Calculated properties

| Crystal | Symmetry | System | Functional | Surface energy [J/m2] |
|---|---|---|---|---|
| D0a MoNi3(100) slab | - | 4.2 Å thick layer | PBE | 2.1 |
| Ta2MoCN2(010) slab | Amm2, orthorhombic | 13.6 Å thick layer | SevenNet-l3i5 (machine-learned potential) | 2.6 |
| ordered W0.75Mo0.25(010) slab | Immm, orthorhombic | 9.0 Å thick layer | PET-MAD-S 1.6 (machine-learned potential) | 3.4 |
| NbP (niobium phosphide) | I4_1md, tetragonal | (100) slab, 10.0 Å thick layer | PET-OMat-S+D3(BJ) (machine-learned potential) | 3.3 |